PBEsol gives wolframite-type GaNbO4 a lowest zone-center optical phonon frequency (negative if imaginary) of 134.8 1/cm, a mean electronic dielectric constant ε∞ of 5.532 and a n∞ (orientational average) of 2.352. r2SCAN predicts that W2PtAg (Amm2) has a formation energy per atom of 0.39 eV per atom. HSE06 predicts that ordered Hf0.5Zr0.5TaGe (I4mm) has a DOS within ~0.2 eV of EF of 0.329 states/eV per atom. TM predicts that Ta8SiGe3 (P422) has a DOS within ~0.4 eV of EF of 0.591 states/eV per atom. r2SCAN+D3(BJ)-ATM predicts that Li5PS (P4/mmm) has a formation energy per atom of -1.10 eV per atom. rVV10 gives Bi2S2Se (R-3m) (-0.8% uniaxial deformation along [1-100]) an average volume per atom of 27.8 Å³ per atom. PBEsol predicts that Ca3Cu2Zn2P4 (P-3m1) (-1.5% uniaxial deformation along [0001]) (remark: without LO-TO splitting) has a highest optical phonon frequency at Γ of 317 1/cm. r2SCAN predicts that NaLi2BiBr6 (R-3) has a me* of 0.92 m_0. SOGGA11 predicts that Hf2C (P-31m) (in the unit cell of Nb2C) has a DOS within ~0.2 eV of EF of 0.843 states/eV per atom. HSE06 predicts that Nb2TaVC2 (Cm) has a theoretical band gap of 0.00 eV. r2SCAN+D3(BJ) gives Sc3CuGa5 (P-62m) a DOS within ~0.2 eV of EF of 0.409 states/eV per atom. PBEsol predicts that SrMg2Bi2 (I4/mmm) (-1% biaxial strain in the (001) plane) has a ΔE vs. the undeformed cell of 1.190 meV per atom and a mean in-plane stress σ∥ (positive = tensile) of -0.618 GPa. PBEsol gives CsNa2As (R-3m) an incompressibility of 13 GPa. r2SCAN+D3(BJ) gives P (P2/m) (-0.5% uniaxial deformation along [010]) a ΔE vs. the undeformed cell of 0.292 meV per atom and a longitudinal stress in uniaxial tension (+) or compression (−) of -0.932 GPa. HSE12s+SOC gives ordered ZrCuAgIn0.5Al0.5 (P-4m2) (in the unit cell of Zr2Pd2Ag2InAl) a theoretical band gap of 0.00 eV. rVV10 predicts that Ca2CdI2Br4 (C2/m) has a formation energy per atom of -1.82 eV per atom.